First-principles data

crystal	case	theory	remark	result
a-Ga-Zn-O (cation ratio Ga:Zn = 2:1)	O atom (bonded to 3 Ga at 1.78 to 1.96 Å), defect-free, melt-quenched sample 8	DFT-r2SCAN	such values missed their lab check; a learned potential made the glass	¹⁷O C_Q 4.89 MHz; ηQ 0.65
amorphous In-Ga-Zn oxide (In:Ga:Zn = 2:3:1)	O atom (bonded to 1 In, 1 Ga and 1 Zn; 2.63 Å from the defect) at an O vacancy with one H 2.6 Å away (charge -1; as H on metal; the missing O was bonded to 3 In; the metals nearest to the vacant site are In at 1.5 Å, In at 2.0 Å, In at 2.3 Å, Ga at 3.1 Å and Zn at 3.2 Å)	DFT-r2SCAN	such values missed their lab check; a learned potential made the glass; metals trap two of the electrons, and in HSE06 such forms are almost never as stable as charge +1	¹⁷O C_Q 5.57 MHz; ηQ 0.48
amorphous In-Ga oxide (In:Ga = 1:5)	O atom (bonded to 1 In and 3 Ga at 1.91 to 2.55 Å), defect-free, quenched sample 5	HSE06 on r2SCAN geometries	such values missed their lab check; a learned potential made the glass	¹⁷O C_Q 2.52 MHz
amorphous In-Zn oxide (In:Zn = 1:2)	O atom (neighbours Zn at 2.02 Å (which has 4 O), In at 2.12 Å (5 O), Zn at 2.16 Å (5 O), In at 2.19 Å (4 O); 2.85 Å from the defect) at an O vacancy (charge 0; the missing O was bonded to 2 In and 1 Zn; nearest metals Zn at 1.6 Å, In at 1.7 Å, In at 1.8 Å, In at 3.3 Å and Zn at 3.6 Å)	HSE06 on r2SCAN geometries	such values missed their lab check; a learned potential made the glass	¹⁷O C_Q 3.32 MHz; ηQ 0.05
a-Ga-Zn-O (cation ratio Ga:Zn = 5:1)	O atom (neighbours Ga at 1.90 Å (which has 5 O), Ga at 1.95 Å (6 O), Zn at 1.97 Å (4 O); 2.69 Å from the defect) at interstitial H (charge -1; as H on metal; nearest metals Ga at 1.5 Å, Zn at 2.0 Å, Ga at 3.0 Å, Ga at 3.3 Å and Ga at 3.3 Å)	HSE06 on r2SCAN geometries	such values missed their lab check; a learned potential made the glass; usually not the lowest form at this charge; includes a lasting rearrangement of the glass	¹⁷O C_Q 6.21 MHz; ηQ 0.29
amorphous multicomponent oxide with In, Ga and Zn cations in a mole ratio of 2:1:3	O atom (bonded to 1 In and 3 Zn at 1.94 to 2.21 Å), defect-free, melt-quenched sample 7	DFT-r2SCAN	such values missed their lab check; a learned potential made the glass	¹⁷O C_Q -2.07 MHz; ηQ 0.63
amorphous multicomponent oxide with In, Ga and Zn cations in a mole ratio of 1:2:1	O atom (bonded to 1 In and 2 Ga; 3.78 Å from the defect) at interstitial H (charge -1; as a hydroxyl; nearest metals Ga at 2.5 Å, In at 2.7 Å, In at 3.0 Å, Ga at 3.1 Å and Zn at 3.1 Å)	HSE06 on r2SCAN geometries	such values missed their lab check; a learned potential made the glass; it may ionize in a larger cell; metals trap two of the electrons, and in HSE06 such forms are almost never as stable as charge +1	¹⁷O C_Q 5.58 MHz
amorphous multicomponent oxide with In, Ga and Zn cations in a mole ratio of 1:4:1	O atom (bonded to 3 Ga; 3.71 Å from the defect) at an O vacancy holding one H (charge -1; as H on metal; the missing O was bonded to 1 In, 2 Ga and 1 Zn; nearest metals Zn at 2.1 Å, In at 2.2 Å, Ga at 2.2 Å, Ga at 2.8 Å and Zn at 3.1 Å)	DFT-r2SCAN	such values missed their lab check; a learned potential made the glass; it may ionize in a larger cell; metals trap two of the electrons, and in HSE06 such forms are almost never as stable as charge +1	¹⁷O C_Q 2.47 MHz; ηQ 0.58
a-In-Ga-O (cation ratio In:Ga = 2:1)	O atom (bonded to 3 In; 4.00 Å from the defect) at interstitial H (charge -1; as a hydroxyl; nearest metals In at 2.4 Å, In at 2.5 Å, In at 2.5 Å, In at 2.9 Å and Ga at 3.2 Å)	DFT-r2SCAN	such values missed their lab check; a learned potential made the glass; it may ionize in a larger cell; metals trap two of the electrons, and in HSE06 such forms are almost never as stable as charge +1; includes a lasting rearrangement of the glass	¹⁷O C_Q 6.26 MHz; ηQ 0.34
amorphous In-Ga-Zn oxide (In:Ga:Zn = 3:2:1)	O atom (bonded to 1 In, 1 Ga and 1 Zn at 1.83 to 2.04 Å), defect-free, quenched sample 5	DFT-r2SCAN	such values missed their lab check; a learned potential made the glass	¹⁷O C_Q 5.46 MHz; ηQ 0.36
amorphous InGaZnO4 (a-InGaZnO4)	O atom (bonded to 2 In, 1 Ga and 1 Zn; 2.82 Å from the defect) at an O vacancy with one H 2.7 Å away (charge -1; as H on metal; the missing O was bonded to 1 In and 2 Zn; the metals nearest to the vacant site are Zn at 1.2 Å, Zn at 1.8 Å, In at 2.3 Å, Ga at 2.9 Å and Ga at 2.9 Å)	HSE06 on r2SCAN geometries	such values missed their lab check; a learned potential made the glass; metals trap two of the electrons, and in HSE06 such forms are almost never as stable as charge +1	¹⁷O C_Q -1.83 MHz
amorphous multicomponent oxide with In, Ga and Zn cations in a mole ratio of 1:3:6	O atom (bonded to 2 Ga and 2 Zn; to 2 Ga and 1 Zn without the defect; 3.19 Å from the defect) at interstitial H (charge +1; as a hydroxyl; nearest metals Ga at 2.4 Å, Ga at 2.5 Å, Zn at 2.6 Å, Zn at 2.7 Å and Ga at 2.9 Å)	LAK on r2SCAN geometries	such values missed their lab check; a learned potential made the glass	¹⁷O C_Q -2.99 MHz